{"formula": "amorphous InGaZnO4 (a-InGaZnO4)", "case": "Zn atom (bonded to 4 O; 2.43 Å from the defect) at interstitial H (charge +1; as a hydroxyl; nearest metals Zn at 2.4 Å, In at 2.7 Å, In at 2.9 Å, Zn at 2.9 Å and In at 2.9 Å)", "xc": "HSE06 on r2SCAN geometries", "remark": "such values missed their lab check; a learned potential made the glass; includes a lasting rearrangement of the glass", "quadrupole coupling C_Q of ⁶⁷Zn [MHz]": 10.4}